## tetragonal Ga$_{4}$As$_{3}$Sb (#121), neutral missing Sb atom (VSb), simulation box of 40 atoms
LDA results
remark: doubtful
total spin moment per cell: 0.000 μB
largest local magnetic moment (spin contribution): 0.000 μB

## monoclinic LaAlTa$_{2}$O$_{8}$ (#8), neutral missing Ta atom (VTa) (site 2 of 2), relative to the pure elements, supercell of 48 atoms
SCAN+rVV10 results
remark: doubtful: it includes the strain energy of another functional's geometry
formation energy E$_{f}$: 14.59 eV

## orthorhombic PdNi$_{2}$P (#63), (010) surface plane, 8.3 Å slab
r²SCAN results
work function Φ: 4.70 eV

## rhombohedral Ti$_{2}$V$_{3}$Cu (#166)
r²SCAN results
calculated E$_{g}$: 0.00 eV

## tetragonal Li$_{4}$Rh$_{2}$AlGa (#115)
r²SCAN results
remark: doubtful
extinction coefficient κ (λ = 589 nm): 3.773

## rhombohedral Zr$_{2}$FeAl$_{3}$ (#166), Ta substitutional on Zr (TaZr), 1/8 substitution
BEEF-vdW results
remark: doubtful: it includes the strain energy of another functional's geometry
ΔE$_{sub}$: 0.62 eV

## TiPdCuIn (F-43m), (110) surface, 11.1 Å film
HSE06 results
calculated E$_{g}$: 0.00 eV

## rhombohedral Co$_{3}$Cu (#166), (11$\bar{2}$0) surface plane, 3.7 Å slab
GGA-PBEsol results
net magnetic moment μ: 1.35 μB per atom

## tetragonal Sc$_{4}$ZrPd$_{5}$ (#123), (110) surface plane, 4.6 Å slab
HSE06 results
D(E) averaged from about 0.2 eV below to about 0.2 eV above E$_{F}$: 0.683 states/eV per atom

## trigonal Nb$_{2}$C (#164), O substitutional on C (OC), 1/9 substitution
r²SCAN results
unit cell dimension a: 3.135 Å
c lattice constant: 4.966 Å
average bond length at the dopant site (6 nearest neighbors): 2.232 Å
volume change per atom: -0.180 %

## orthorhombic BaSrMg$_{5}$Ag$_{5}$ (#47)
BEEF-vdW results
average volume per atom: 25.2 Å^3/atom

## Sr2ZrTiO6 (C2/m), neutral Zr vacancy, 40-atom cell, from the pure elements
OFR2 results
remark: doubtful: it includes the strain energy of another functional's geometry
formation energy E$_{f}$: 15.66 eV

## triclinic Ta$_{4}$VMoC$_{4}$ (#2), neutral missing C atom (Va$_\text{C}$) (next to 1 Mo, 3 Ta and 2 V), simulation box of 30 atoms
r²SCAN+SOC results
D(E) averaged from about 0.4 eV below to about 0.4 eV above E$_{F}$: 0.422 states/eV per atom

## InGaF6 (R-3)
GGA-PBEsol results
softest optical mode frequency at q = 0 (negative if unstable): 119.8 cm⁻¹

## CoAuIn3 (P3m1), (11-20) surface, 4.5 Å film
r²SCAN results
mean nearest-neighbour (NN) spacing: 2.686 Å
distance between the top and bottom atomic planes of the slab: 2.845 Å
minimum nearest-neighbour distance: 2.623 Å

## Sb$_{2}$S$_{3}$, sheet
r²SCAN+D4 results
calculated E$_{g}$: 1.42 eV

## rhombohedral NaAg$_{2}$SbBr$_{6}$ (#146), neutral Ag self-interstitial (Ag$_\text{i}$), simulation box of 30 atoms
PBEsol+D3(BJ) results
remark: doubtful: the moment doesn't fit the electron count, so bands are partly filled on this k-mesh
total spin moment per cell: 0.786 μB
largest local magnetic moment (spin contribution): 0.211 μB

## tetragonal Ti$_{2}$Ge (#140), (101) surface plane, 15.6 Å slab
r²SCAN results
specific surface energy: 1.96 J/m^2

## NaBa2Ta3O9 (P-3m1), S substituting for O (4-fold site), 1 in 18
MS1 results
remark: doubtful: it includes the strain energy of another functional's geometry
ΔE$_{sub}$: 3.71 eV

## rhombohedral Sr$_{4}$SnO$_{6}$ (#167)
HSE06 results
calculated maximum gap around the Fermi energy: 4.690 eV
calculated occupied-unoccupied gap: 4.690 eV

## HfZr2Se3Te3, Br substituting for Te (site 3 of 3) in a sheet, 1 in 9
r²SCAN results
ΔE$_{sub}$: -0.91 eV

## monoclinic Sc$_{2}$PdZn$_{6}$ (#12), (100) surface plane, 9.0 Å slab
r²SCAN results
specific surface energy: 1.16 J/m^2

## orthorhombic Ca$_{2}$In$_{3}$ (#43), Mg substitutional on In (MgIn) (site 1 of 2), 1/18 substitution
HSE06 results
D(E) averaged from about 0.4 eV below to about 0.4 eV above E$_{F}$: 0.407 states/eV per atom

## CaPd$_{4}$In$_{2}$, (100) film, ~12 Å thick, indexed on the ordered crystal's axes, outermost Ca replaced by Sr
HSEsol results
work function Φ: 3.35 eV

## triclinic Al$_{2}$SnI$_{4}$Br$_{2}$ (#1)
HSE06+D3 results
formation energy referenced to the R3 phases of Al$_{2}$SnI$_{6}$ and Al$_{2}$SnBr$_{6}$: -0.603 meV atom⁻¹

## monoclinic Sn$_{5}$Ge$_{4}$Si (#8)
HSE06 results
remark: doubtful: it includes the strain energy of another functional's geometry
formation energy per atom: 0.05 eV atom⁻¹

## monoclinic ScIn$_{3}$Al$_{4}$N$_{8}$ (#5)
GGA-PBEsol results
calculated maximum gap around the Fermi energy: 1.839 eV
calculated occupied-unoccupied gap: 1.839 eV

## RhPtNiAl3 (P4mm), Ge substituting for Al (next to 6 Al, 4 Pt and 4 Rh), 1 in 12
GGA-PBEsol results
D(E) averaged from about 0.4 eV below to about 0.4 eV above E$_{F}$: 0.412 states/eV per atom

## Ca4IrPt (C2/c), (001) surface, 5.2 Å film
SevenNet-l3i5 (machine-learned potential) results
specific surface energy: 0.23 J/m^2

## Cs2SrSn2Se4 (C2/m), (010) surface, 8.5 Å film
r²SCAN results
remark: doubtful: the cells may differ in a second way, such as a distortion that only some of them made, so their differences needn't come from the stated change
CBM depth below vacuum: 2.73 eV

## Ca3Zn (Pnma), (100) surface, 3.9 Å film
LDA results
calculated E$_{g}$: 0.00 eV

## IrPd3As8 (R-3), Si substituting for As (next to 1 As and 3 Pd), 1 in 16
r²SCAN results
unit cell dimension a: 8.460 Å
c lattice constant: 10.47 Å
average bond length at the dopant site (4 nearest neighbors): 2.436 Å
volume change per atom: -0.399 %